Simulation summary

Crystal; System; Method; Remark; Minimum Xe ion energy to give the threshold recoil (for any lasting damage) [eV]; Minimum electron energy to give the threshold recoil (for any lasting damage) [keV]
disilicon dinitride oxide (Si2N2O); struck Si lattice atom, sinoite structure, c < b < a, PKA bonded to 3 N and 1 O, 200-atom cell, 0 K, recoil along [0.4 -1 0.14], 32° from the nearest bond direction, impact parameter 0.5 Å to the Si atom 3.0 Å ahead; r2SCAN molecular dynamics; "this method missed its lab check in oxides; from the kinematics of one head-on collision with a free atom"; 92.7; 471